Calculated properties

formula & theory & remark & result \\
\hline
Al0.5625Ga0.4375N/Al0.1875Ga0.8125N on AlN(0001) & HSE06+SOC & this method failed a lab check: barrier for holes & valence-band edge of Al₀.₅₆₂₅Ga₀.₄₃₇₅N above that of Al₀.₁₈₇₅Ga₀.₈₁₂₅N -0.372 eV \\
interface of β-Al₁.₂₅In₀.₂₅Ga₀.₅O₃ with β-Al₀.₅Ga₁.₅O₃, pseudomorphic on β-Al₀.₅Ga₁.₅O₃(001) & a dielectric-dependent hybrid+SOC & this method failed a lab check: barrier for holes & valence-band edge of β-Al₁.₂₅In₀.₂₅Ga₀.₅O₃ above that of β-Al₀.₅Ga₁.₅O₃ -0.177 eV \\
interface of KTa₀.₅Nb₀.₅O₃ with Ba₀.₅Sr₀.₅HfO₃, pseudomorphic on PbSnO₃(001) & a dielectric-dependent hybrid+SOC & - & valence-band edge of KTa₀.₅Nb₀.₅O₃ above that of Ba₀.₅Sr₀.₅HfO₃ 0.511 eV; theoretical band gap of KTa₀.₅Nb₀.₅O₃ 3.128 eV; theoretical band gap of Ba₀.₅Sr₀.₅HfO₃ 6.009 eV \\
In0.125Ga0.875N/In0.125Al0.875N on GaN(10−10) & HSE06+SOC & this method failed a lab check: barrier for holes & valence-band edge of In₀.₁₂₅Ga₀.₈₇₅N above that of In₀.₁₂₅Al₀.₈₇₅N 0.548 eV \\
β-Al1.25In0.5Ga0.25O3/β-AlIn0.25Ga0.75O3 on β-Ga2O3(−201) & a dielectric-dependent hybrid+SOC & this method failed a lab check: barrier for holes & valence-band edge of β-Al₁.₂₅In₀.₅Ga₀.₂₅O₃ above that of β-AlIn₀.₂₅Ga₀.₇₅O₃ 0.176 eV \\
SrSnO3/Ba0.5Ca0.5HfO3 on SrSnO3(001) & a dielectric-dependent hybrid+SOC & - & valence-band edge of SrSnO₃ above that of Ba₀.₅Ca₀.₅HfO₃ -0.162 eV; theoretical band gap of SrSnO₃ 4.281 eV; theoretical band gap of Ba₀.₅Ca₀.₅HfO₃ 6.001 eV \\
interface of SrSnO₃ with KTa₀.₂₅Nb₀.₇₅O₃, pseudomorphic on NdScO₃(001) & a dielectric-dependent hybrid+SOC & - & valence-band edge of SrSnO₃ above that of KTa₀.₂₅Nb₀.₇₅O₃ -0.651 eV; theoretical band gap of SrSnO₃ 4.411 eV; theoretical band gap of KTa₀.₂₅Nb₀.₇₅O₃ 2.973 eV \\
GaN/Al0.5Ga0.5N on Al0.25Ga0.75N(0001) & HSE06+SOC & this method failed a lab check: barrier for holes & valence-band edge of GaN above that of Al₀.₅Ga₀.₅N 0.400 eV \\